First-principles data

We ran r2SCAN+U fit to orders on NiTeO4 (P2_1/c) (transition: Néel) and found that its molecular-field Néel point (fit to ordered spin states) is 65 K, its θ_CW (fit to energies of magnetic configurations) is -61 K, its magnon band width W_mag (fit to spin configurations) is 18 meV and its magnon velocity from energy mapping is 7.9 km/s. We ran r2SCAN+U fit to orders, mean field on CsFeTiO4 (P321) (transition: Néel) and found that its molecular-field Néel point (fit to ordered spin states) is 1189 K. We ran r2SCAN+U fit to orders on KTiF3 (Pnma) (transition: Néel) and found that its molecular-field Néel point (fit to ordered spin states) is 28 K, its θ_CW (fit to energies of magnetic configurations) is -30 K, its magnon band width W_mag (fit to spin configurations) is 7 meV and its magnon velocity from energy mapping is 3.6 km/s. We ran r2SCAN+U fit to orders, mean field on β-NaFeO2-type LiFeO2 (transition: Néel) and found that its molecular-field Néel point (fit to ordered spin states) is 1031 K. When NiMo2O7 (C2) (transition: Néel) is calculated with r2SCAN+U fit to orders, mean field, the molecular-field Néel point (fit to ordered spin states) is 13 K. We ran r2SCAN fit to orders on Mn3SeS2 (Cmcm) (transition: Néel) and found that its molecular-field Néel point (fit to ordered spin states) is 713 K, its θ_CW (fit to energies of magnetic configurations) is -1090 K, its magnon band width W_mag (fit to spin configurations) is 90 meV and its magnon velocity from energy mapping is 41.0 km/s. When SrCo2O4 (Ama2) (transition: Néel) is calculated with r2SCAN+U fit to orders, mean field, the molecular-field Néel point (fit to ordered spin states) is 1047 K. We ran r2SCAN+U fit to orders on calcite-type FeBO3 (transition: Néel) and found that its molecular-field Néel point (fit to ordered spin states) is 413 K, its θ_CW (fit to energies of magnetic configurations) is -460 K, its magnon band width W_mag (fit to spin configurations) is 43 meV and its magnon velocity from energy mapping is 15.9 km/s. When Ca3Fe2O5Cl2 (I4/mmm) (transition: Néel) is calculated with r2SCAN+U fit to orders, mean field, the molecular-field Néel point (fit to ordered spin states) is 1189 K. We ran r2SCAN fit to orders, mean field on Ag2Fe2SeS3 (P2_1) (transition: Néel) and found that its molecular-field Néel point (fit to ordered spin states) is 1720 K. We ran r2SCAN+U fit to orders on CsFeO2 (Pca21) (transition: Néel) and found that its molecular-field Néel point (fit to ordered spin states) is 1364 K, its θ_CW (fit to energies of magnetic configurations) is -1472 K, its magnon band width W_mag (fit to spin configurations) is 140 meV and its magnon velocity from energy mapping is 44.6 km/s. When KFeF5 (P4/mmm) (transition: Néel) is calculated with r2SCAN+U fit to orders, mean field, the molecular-field Néel point (fit to ordered spin states) is 385 K. We ran r2SCAN+U+rVV10 fit to orders, mean field on PbMn2O4 (Ama2) (transition: Néel) and found that its molecular-field Néel point (fit to ordered spin states) is 116 K. When Rb2FeO3 (C2/c) (transition: Néel) is calculated with r2SCAN+U fit to orders, the molecular-field Néel point (fit to ordered spin states) is 252 K, the θ_CW (fit to energies of magnetic configurations) is -247 K, the magnon band width W_mag (fit to spin configurations) is 33 meV and the magnon velocity from energy mapping is 13.3 km/s. We ran r2SCAN+U fit to orders on MnO (Cmc2_1) (transition: Néel) and found that its molecular-field Néel point (fit to ordered spin states) is 410 K, its θ_CW (fit to energies of magnetic configurations) is -1083 K, its magnon band width W_mag (fit to spin configurations) is 76 meV and its magnon velocity from energy mapping is 16.0 km/s. As measured, MnO (fcc, Fm-3m) has a Curie-Weiss temperature of -610 K. We ran r2SCAN fit to orders on Sr3Cu2Cr2O5S2 (I4/mmm) (transition: Néel) and found that its molecular-field Néel point (fit to ordered spin states) is 361 K, its θ_CW (fit to energies of magnetic configurations) is -425 K, its magnon band width W_mag (fit to spin configurations) is 58 meV and its magnon velocity from energy mapping is 14.3 km/s. When Sr2NiPoO6 (P2_1/c) (transition: Néel) is calculated with r2SCAN+U fit to orders, mean field, the molecular-field Néel point (fit to ordered spin states) is 107 K. When Mn2O(CN2) (C2) (transition: Néel) is calculated with r2SCAN fit to orders, mean field, the molecular-field Néel point (fit to ordered spin states) is 502 K. When MnCrOF5 (P1) (transition: Néel) is calculated with r2SCAN+rVV10 fit to orders, mean field, the molecular-field Néel point (fit to ordered spin states) is 621 K. We ran r2SCAN+rVV10 fit to orders on LiMnP (Fddd) (transition: Néel) and found that its molecular-field Néel point (fit to ordered spin states) is 1405 K and its θ_CW (fit to energies of magnetic configurations) is -2646 K. We ran r2SCAN fit to orders, mean field on Ni2SnS4 (Cmmm) (transition: Néel) and found that its molecular-field Néel point (fit to ordered spin states) is 1118 K. When SrMnP2 (Amm2) (transition: Néel) is calculated with r2SCAN fit to orders, mean field, the molecular-field Néel point (fit to ordered spin states) is 1658 K. We ran r2SCAN+U fit to orders on FeOF (Pmn2_1) (transition: Néel) and found that its molecular-field Néel point (fit to ordered spin states) is 693 K and its θ_CW (fit to energies of magnetic configurations) is -1204 K. When R-phase BiFeO3 (transition: Néel) is calculated with r2SCAN+U fit to orders, mean field, the molecular-field Néel point (fit to ordered spin states) is 785 K. When BaMnF4 (Cmc2_1) (transition: Néel) is calculated with r2SCAN fit to orders, the molecular-field Néel point (fit to ordered spin states) is 95 K, the θ_CW (fit to energies of magnetic configurations) is -97 K, the magnon band width W_mag (fit to spin configurations) is 10 meV and the magnon velocity from energy mapping is 5.0 km/s. Experiment gives it a Curie-Weiss temperature of -40 K. We ran r2SCAN+U fit to orders, mean field on KNiCoF6 (P4_2/mmc) (transition: Néel) and found that its molecular-field Néel point (fit to ordered spin states) is 537 K. When NiMn2F6 (P4_2/mnm) (transition: Néel) is calculated with r2SCAN+U fit to orders, the molecular-field Néel point (fit to ordered spin states) is 90 K, the θ_CW (fit to energies of magnetic configurations) is -73 K, the magnon band width W_mag (fit to spin configurations) is 27 meV and the magnon velocity from energy mapping is 2.3 km/s. When BaCaCo2O5 (P4/nbm) is calculated with r2SCAN+U+rVV10 fit to orders, mean field, the molecular-field Néel point (fit to ordered spin states) is 961 K. When Cr2O5 (C2/m) (transition: Néel) is calculated with r2SCAN+U fit to orders, mean field, the molecular-field Néel point (fit to ordered spin states) is 453 K. When Tl2MnFe2S5 (Imm2) (transition: Néel) is calculated with r2SCAN fit to orders, mean field, the molecular-field Néel point (fit to ordered spin states) is 1873 K. When Ni2PtO4 (Cmmm) (transition: Néel) is calculated with r2SCAN+U fit to orders, mean field, the molecular-field Néel point (fit to ordered spin states) is 324 K. We ran r2SCAN+rVV10 fit to orders, mean field on MnRh2Se4 (Fd-3m) (transition: Néel) and found that its molecular-field Néel point (fit to ordered spin states) is 326 K.